Simulation summary

formula & case & theory & lattice parameter a [angstrom] & average bond length at the dopant site (4 nearest neighbors) [angstrom] & change in average atomic volume [%] \\
\hline
cubic GaN & Al-on-Ga substitution, 1 in 16 & DFT-PBEsol & 4.489 & 1.897 & -0.494 \\